DFT results

ScPdP [P-62m] | DFT-PBEsol | E_form: -1.32 eV/atom
Sr2Cu3Sn [R-3m, rhombohedral] | vdW-DF2 | E_form: -0.21 eV/atom
Mg3Al3Sb3SO2 [Cm, monoclinic] | DFT-r2SCAN (remark: doubtful: the cell's symmetry or starting geometry may have kept it from a lower structure) | E_form: -1.11 eV/atom
Cd3Be3S5Te [P3m1] | DFT-PBEsol | E_form: -0.61 eV/atom
Ca2Sn3 [Immm, orthorhombic] | SOGGA | E_form: -0.57 eV/atom
VFeCoAl [F-43m] | DFT (LDA) | E_form: -0.47 eV/atom
TaNiGa [P-62m, hexagonal] | AM05 (remark: doubtful: it includes the strain energy of another functional's geometry) | E_form: -0.37 eV/atom
MgAgGaSe2S [P1] | DFT-r2SCAN | E_form: -0.88 eV/atom
ScCuIn [P63/mmc, hexagonal] | DFT-r2SCAN | E_form: -0.40 eV/atom
Ti2VRh9 [P-3m1, trigonal] | revTPSS (remark: doubtful: it includes the strain energy of another functional's geometry) | E_form: -0.57 eV/atom
AgPdSn [Imm2, orthorhombic] | DFT-HSE06 (remark: doubtful: it includes the strain energy of another functional's geometry) | E_form: -0.33 eV/atom
Ag2Pd3Zn [P4/mmm, tetragonal] | optB88-vdW | E_form: -0.25 eV/atom
Nb5AlC2 [P-6m2, hexagonal] | DFT-PBEsol | E_form: -0.43 eV/atom
Ba3Sc2ZrSO8 [C2/m, monoclinic] | MS-PBEl (remark: doubtful: it includes the strain energy of another functional's geometry) | E_form: -2.80 eV/atom
Ba2OBrI [C2/m, monoclinic] | SevenNet-l3i5 (machine-learned potential) | E_form: -2.37 eV/atom
LiHfIrSi [F-43m, cubic] | PET-MAD-S 1.6+D3(BJ) (machine-learned potential) | E_form: -0.77 eV/atom